Within scalar-relativistic r²SCAN, an isolated pair of neutral B and Zr atoms (lowest electronic state found, spin-unrestricted) is found to have a number of spin-up minus spin-down electrons with the atoms 1.5 Å apart of 1, a number of spin-up minus spin-down electrons with the atoms 1.6 Å apart of 1 and a number of spin-up minus spin-down electrons with the atoms 1.8 Å apart of 3. WCl$_{5}$ adsorbed on a free-standing hexagonal BN monolayer (non-dissociative adsorption, θ = 0.74 nm⁻²) was studied in ωB97M-V//r²SCAN+rVV10 (remark: not checked against measurements), where its adsorption energy E$_{ads}$ (negative = exothermic) equals -0.57 eV. Within rev-vdW-DF2//r²SCAN+rVV10, the reaction HexSH → C6H13S* + H* (by S-H scission; HexSH = hexanethiol) on amorphous HfO$_{2}$ film surface with an areal OH density of 6.7/nm² (slab cell with a surface area of 1.19 nm²) (remark: not checked against measurements; one patch of a glass that a learned potential made; other bonds change too) is found to have a ΔE, separated reactants → adsorbed products of -0.75 eV. tungsten cluster containing 3 atoms, supported on copper(111) (lowest in energy among the flat-lying isomers) was studied in r²SCAN+rVV10, where its d$_{min}$(W-W) in the cluster equals 2.35 Å, its shortest adsorbate–Cu(surface) distance equals 2.50 Å, its q$_{B}$(cluster) equals 0.66 e, its Hirshfeld-partitioned net spin moment on the supported cluster equals 0.0 μB and its cluster–support adhesion energy, E$_{adh}$ (gas-phase cluster fixed in the adsorbed geometry as reference, positive for binding) equals 8.20 eV. rock-salt yttrium(III) phosphide (relaxed using the r2SCAN functional) was studied in GGA-PBEsol, where its resistivity–mean free path product, constant-λ approximation equals 61.6 ×10⁻¹⁶ Ω m². Within r²SCAN+rVV10, tetragonal (P42/nmc) Hf0.5Zr0.5O2 with Ge on 6.25% of the cation sites and uncompensated vacancies on 1.56% of the O sites (stress-free, one quasi-random Hf15Zr15Ge2O63 cell) (remark: the tetragonal cell is distorted, and is tetragonal only on average) is found to have an O effective coordination number of 3.1 and an average bond length l$_{av}$ of O of 2.111 Å. hexafluorobutadiene adsorbed on hydroxylated wurtzite ZnO(10-10), with 3.0 terminal OH, 3.0 bridging OH and 3.0 H2O per nm² (coverage 0.75 per nm², reacted: C4HOF6 (with OH from the surface, on Zn)) was studied in rev-vdW-DF2//r²SCAN+rVV10 (remark: not checked against measurements; other products may be lower), where its reactive adsorption energy from the gas (negative if exothermic) equals -0.96 eV. WCl$_{5}$ on clean Mo(110) (coverage 0.89 per nm², reacted: split into WCl (on Mo) and 4 × Cl (on Mo), 4 W-Cl bonds opened) was studied in rev-vdW-DF2 (remark: the same calculation in r2SCAN+rVV10 missed its lab check; other products may be lower), where its reactive adsorption energy from the gas (negative if exothermic) equals -7.88 eV. Within HSE06, tetragonal LiRh$_{2}$Si$_{2}$ (P4/mbm) (relaxed using the r2SCAN functional) is found to have an areal ballistic conductance for transport normal to the (001) plane of 0.432 ×10¹⁵ S/m², an areal ballistic conductance for transport normal to the (100) plane of 0.377 ×10¹⁵ S/m², an areal ballistic conductance for transport normal to the (110) plane of 0.379 ×10¹⁵ S/m², an areal ballistic conductance for transport normal to the (101) plane of 0.420 ×10¹⁵ S/m² and an areal ballistic conductance for transport normal to the (111) plane of 0.409 ×10¹⁵ S/m². Within r²SCAN, an In atom (bonded to 6 O; 3.81 Å from the defect) at an O vacancy holding one H (charge -1; as H on metal; the missing O was bonded to 3 In; nearest metals In at 2.1 Å, In at 2.4 Å, In at 2.5 Å, In at 3.2 Å and In at 3.6 Å) in amorphous form of In$_{2}$O$_{3}$ (remark: not checked against measurements; a learned potential made the glass; it may ionize in a larger cell; metals trap two of the electrons, and in HSE06 such forms are almost never as stable as charge +1; includes a lasting rearrangement of the glass; without the cell's charged background, about 0.2 eV higher per unit of positive charge; with the core hole its sign may differ) is found to have an initial-state In 1s core-level binding energy shift relative to the In average in the defect-free film of -0.35 eV and a ΔE$_{B}$(In 1s, initial state) with respect to the same site in the defect-free cell of -0.05 eV. the Cu adatom on Al/Cu-terminated D513 Cu2Al3(11-20) (surface reconstruction not considered) was studied in r²SCAN (remark: this method missed its lab check on pure metals' adatoms; this ideal face wouldn't be stable in equilibrium; the path runs obliquely to this direction), where its hopping barrier along [001] equals 1.63 eV and its E$_{m⊥}$, migration barrier perpendicular to the [001] direction equals 1.63 eV. Within r²SCAN, a Zn atom (bonded to 3 O; to 4 O without the defect; 2.24 Å from the defect) at an O vacancy (charge 0; the missing O was bonded to 1 In, 1 Ga and 1 Zn; nearest metals In at 1.6 Å, Ga at 1.7 Å, Zn at 2.2 Å, Zn at 3.0 Å and Ga at 3.6 Å) in amorphous InGaZnO4 (remark: not checked against measurements; a learned potential made the glass; with the core hole its sign may differ) is found to have an initial-state Zn 1s core-level binding energy shift relative to the Zn average in the defect-free film of 0.59 eV and a ΔE$_{B}$(Zn 1s, initial state) with respect to the same site in the defect-free cell of 0.80 eV. Within scalar-relativistic CCSD(T), a neutral Zn atom interacting with a neutral Xe atom in vacuum (lowest electronic state found, relative to the separated-atom limit) (remark: not checked against measurements) is found to have an interaction energy ΔE$_{int}$ at 0.45 Å of 3256.8 eV, an interaction energy ΔE$_{int}$ at 0.5 Å of 2334.9 eV, an interaction energy ΔE$_{int}$ at 0.6 Å of 1298.8 eV, an interaction energy ΔE$_{int}$ at 0.7 Å of 774.3 eV, an interaction energy ΔE$_{int}$ at 0.8 Å of 471.7 eV and an interaction energy ΔE$_{int}$ at 0.9 Å of 288.3 eV. Within HSE06 on r²SCAN+rVV10 geometries, wurtzite GaN doped with 16.7% Lu on the cation sites ((0001) film under 0% biaxial strain, one quasirandom Ga$_{40}$Lu$_{8}$N$_{48}$ supercell, lowest of the unconstrained polarization-reversal paths found, 48 f.u. reversed) (remark: not checked against measurements) is found to have an energy barrier for polarization reversal of 94.0 meV per formula unit. Within GGA-PBEsol, $\mathrm{H_{i}}$ diffusion in cubic elemental tantalum (Ta) (Im-3m) (path: the lowest for long-range travel) (remark: this method missed its lab check) is found to have a volume of migration, defined as +∂E$_{m}$/∂p of 0.1 Å3, a dE_m/dε for in-plane biaxial strain, (110) plane (ε > 0 in tension, min. over orientations) of -38 meV/%, a rate of change of the diffusion barrier with equibiaxial tensile strain in the (110) plane, highest value over orientations of 7 meV/%, a lowest (signed) strain coefficient of the migration energy among orientations, under uniaxial tension along [100] of -22 meV/% and a highest change in migration barrier per unit tensile strain over all orientations, uniaxial stress along [100] of 10 meV/%. the gas-phase reaction TiMe4 + HF → TiMe3F + CH4 was studied in ωB97M(2)//PBE0-D3(BJ) (remark: not checked against measurements), where its enthalpy of reaction at 298 K equals -234.9 kJ/mol. An O atom (neighbours Ga at 1.88 Å (which has 4 O), Zn at 1.96 Å (4 O), In at 2.06 Å (6 O)) in amorphous In-Ga-Zn oxide (In:Ga:Zn = 2:2:1) (defect-free, quenched sample 4, 1 eV broadening, energy scale calibrated to ZnO's measured peak) was studied in r²SCAN with half a core hole (remark: not checked against measurements; a learned potential made the glass), where its O K-edge XANES peak height (absolute cross section, peak 1 of 3) equals 0.99 Mb, its O K-edge XAS intensity at the top of peak 2 of 3 (as a cross section) equals 0.87 Mb and its maximum cross-section of the 3rd of 3 peaks in the O K-edge absorption spectrum equals 0.44 Mb. Within r²SCAN+rVV10, an F atom (bonded to 3 Ru of the surface; one of 3 alike) of the adsorbed product of the step WF4* → WF3* + F* (earlier: WF6 dissociates at its bond to F, then the fragment gives F to the face) on bare Ru(0001) (coverage 0.99 per nm²) (remark: the product may have lower forms) is found to have a shortest F(adsorbate)–Ru(surface) bond length of 2.21 Å, a maximum bond length r$_{max}$(F–Ru_surf) of 2.25 Å and a vertical position with respect to the top non-H surface atom prior to adsorption of 1.6 Å. the reaction Rh(acac)3* → Rh(acac)2* + acac* on Al/Rh-terminated RhAl(110) (acac: acetylacetonate) was studied in rev-vdW-DF2 (remark: this method missed its lab check; DFT didn't follow the whole path), where its forward barrier E$_{a}$,fwd, referenced to the adsorbed reactant equals 0.64 eV and its transition-state energy referenced to the vapor-phase reactant equals -0.44 eV. TiCpCl2 adsorbed on Si/Ti-terminated C54-TiSi2(131) (axes a < b < c) was studied in optB88-vdW//rev-vdW-DF2 (remark: the same calculation in rev-vdW-DF2 missed its lab check), where its energy of formation from Ti(s), CH$_{4}$(g), HCl(g) and H$_{2}$(g) equals -1.38 eV. The band of the O-H stretch of weakly hydrogen-bonded OH bonded to Si (the lower in wavenumber of 2 such; one mode per cell) at the reacting site before the step Hf-O-H* + ZrCl4 → Hf-O-ZrCl3* + HCl (earlier: HfCl4 binds at O-H and loses Cl as HCl, then H2O replaces the grafted group's Cl with OH, releasing HCl (three times)) on Q³ α-cristobalite SiO$_{2}$(101) surface (4.9 SiOH nm⁻²) (A$_{cell}$ = 1.6 nm²) was studied in GGA-PBEsol (remark: not checked against measurements), where its out-of-plane IR intensity per cell equals 14 km/mol. Within r²SCAN+rVV10 with HSE06 band edges, B at the As position in alpha-diarsenic triselenide (site 4e (3 × Se, mean bond length 2.42 Å)) (remark: a further charge may be stable) is found to have an only thermodynamically stable charge state of 0.00 e. An O atom (bonded to 2 In and 2 Zn; 3.91 Å from the defect) at an O vacancy holding one H (charge +1; as H on metal; the missing O was bonded to 1 In and 3 Zn; nearest metals Zn at 2.0 Å, Zn at 2.0 Å, In at 2.4 Å, Zn at 2.4 Å and Zn at 3.2 Å) in amorphous In-Zn oxide (In:Zn = 1:3) was studied in LAK on r²SCAN geometries (remark: such values missed their lab check; a learned potential made the glass), where its ¹⁷O quadrupolar coupling constant C_Q equals 3.34 MHz. A Ga atom (neighbours O at 1.86, 1.88, 1.89, 1.93 and 2.06 Å; nearest metal Ga at 2.88 Å) in amorphous form of Ga$_{2}$O$_{3}$ (pristine structure from quench run 2) was studied in HSE06 ΔSCF on r²SCAN geometries (remark: not checked against measurements; a learned potential made the glass), where its Ga 2p chemical shift in binding energy, referenced to the average of all Ga sites in the defect-free film equals -0.20 eV. Within HISS, H interstitial near the amorphous Al$_{2}$O$_{3}$/amorphous In$_{3}$GaZn$_{2}$O$_{8}$ interface (depth of 0.5 Å in amorphous In$_{3}$GaZn$_{2}$O$_{8}$ from interface 1, 1 O neighbor(s) in charge state +1, 1 In and 1 Zn neighbor(s) in charge state -1, E$_{F}$ = E$_{VBM}$ of a-In$_{3}$GaZn$_{2}$O$_{8}$, referenced to molecular H$_{2}$) (remark: one site in one model; its depth differs with its charge; not checked against measurements) is found to have an E$_{f}$ (q = +1) of -3.19 eV. The reaction N-SiH2I* + NH3 → N-SiH2(NH2)* + HI (co-reactant's ligand exchange; following N-H* + SiH2I2 → N-SiH2I* + HI; the grafted Si is bonded to one NH of the surface) on β-Si$_{3}$N$_{4}$(0001) terminated with 6.0 NH$_{2}$ and 6.0 NH groups per nm² (lateral cell area of 1.50 nm²) was studied in transition-state theory on ωB97M-V//r²SCAN+rVV10 with a CCSD(T) cluster correction (remark: r2SCAN+rVV10 missed its lab check on barriers; the products lie above the transition state), where its log10[k(300 °C)/s⁻¹], starting from the adsorbed state equals 7.2 and its log10[k(400 °C)/s⁻¹], starting from the adsorbed state equals 7.8. Within r²SCAN, an O atom (bonded to 1 In, 1 Ga and 2 Zn; 3.69 Å from the defect) at interstitial H (charge +1; as a hydroxyl; nearest metals In at 2.5 Å, In at 2.7 Å, In at 2.8 Å, Zn at 2.8 Å and In at 2.9 Å) in amorphous In-Ga-Zn oxide (In:Ga:Zn = 2:1:2) (remark: such values missed their lab check; a learned potential made the glass; includes a lasting rearrangement of the glass) is found to have a ¹⁷O quadrupolar coupling constant C_Q of -3.81 MHz and an EFG tensor asymmetry of 0.48. the gas-phase oxygen transfer Ir(C2H4)Cp + N2O → IrO(C2H4)Cp + N2 was studied in r²SCAN-D4//ωB97X-D3(BJ) (remark: the same calculation in ωB97M-V missed its lab check on activation energies; spin-contaminated), where its Δ‡H at 298 K (singlet PES, referenced to separated reactants) equals 7.0 kJ/mol. As on Si's site in diamond cubic Si (Fd-3m) (in its lowest form at each charge) was studied in DD-r²SCAN, where its diagonal component of the isotropic elastic dipole tensor, P$_{11}$ = P$_{22}$ = P$_{33}$ (charge state +1, E$_{F}$ at VBM, positive for lattice expansion) equals 1.4 eV. the WF$_{6}$ + SiH$_{3}$ → WF$_{5}$ + SiH$_{3}$F reaction with all species adsorbed on the Si-terminated (112) surface of the tetragonal phase of WSi$_{2}$ was studied in harmonic transition-state theory on optB88-vdW//rev-vdW-DF2 (remark: the same calculation in rev-vdW-DF2 missed its lab check on barriers; only an estimate, as no saddle converged), where its log₁₀(k$_{1}$/s⁻¹), forward step, per site with θ = 1 for each adsorbed reactant, T = 200 °C equals 4.6, its log₁₀(k$_{1}$/s⁻¹), forward step, per site with θ = 1 for each adsorbed reactant, T = 300 °C equals 5.8, its log₁₀(k$_{1}$/s⁻¹), forward step, per site with θ = 1 for each adsorbed reactant, T = 400 °C equals 6.6 and its common logarithm of the rate constant of the back reaction in s⁻¹ per site, at 300 °C and unit coverages equals 5.9. The reaction SiH4(g) → SiH3* + H* (dissociative adsorption; SiH3 goes to the C atom and H to the Si atom) at an atom of a step's edge and a top atom bonded to it (bare Si and bare C) on otherwise hydrogen-covered (000-1) face of 4H-SiC with bilayer steps (lateral cell area of 2.62 nm²) was studied in RPBE//r²SCAN+rVV10 (remark: r2SCAN+rVV10 missed its lab check on barriers), where its transition-state energy relative to the adsorbed state equals 0.19 eV, its E$_{TS}$ relative to separated reactants equals 0.37 eV, its reverse barrier equals 2.68 eV and its overall barrier height, largest energy difference between any state and a later, higher one equals 0.37 eV. the product-side complex on the gas-phase silylation pathway from SnCl$_{2}$ + SiH$_{4}$ to Sn(SiH$_{3}$)Cl + HCl (singlet spin state) was studied in ωB97M-V//ωB97X-D3(BJ) (remark: not checked against measurements), where its relative enthalpy at 298 K (vs. separated reactants) equals 104.9 kJ/mol.